Computed values

LAK on r2SCAN geometries run on amorphous In-Zn oxide (In:Zn = 1:2), Zn atom (bonded to 4 O at 1.93 to 2.01 Å), defect-free, quenched sample 5 (remark: such values missed their lab check; a learned potential made the glass) finished: quadrupole coupling C_Q of ⁶⁷Zn = -9.0 MHz
r2SCAN run on amorphous Ga-Zn oxide (Ga:Zn = 1:2), Zn atom (bonded to 4 O; 3.67 Å from the defect) at an O vacancy holding one H (charge -1; as H on metal; the missing O was bonded to 1 Ga and 3 Zn; nearest metals Ga at 1.7 Å, Zn at 1.9 Å, Zn at 2.1 Å, Zn at 2.3 Å and Ga at 3.5 Å) (remark: such values missed their lab check; a learned potential made the glass; metals trap two of the electrons, and in HSE06 such forms are almost never as stable as charge +1) finished: quadrupole coupling C_Q of ⁶⁷Zn = -6.6 MHz, field-gradient asymmetry η = 0.75